Simulation summary

## gallium mononitride (P63mc, hexagonal), ordered substitutional alloy with Al occupying 1/8 of the Ga sites, hexagonal wurtzite, P3m1-symmetric Ga7AlN8 cell with no net charge, stretched along [0001], free of lateral and shear stress
RPBE results
remark: not checked against measurements; earlier instabilities weren't tested
ideal tensile strength (first peak of the true stress): 27.1 GPa
engineering tensile strain at the peak stress: 12.5 %
change in the ideal tensile strength from the pure host's: 3.8 %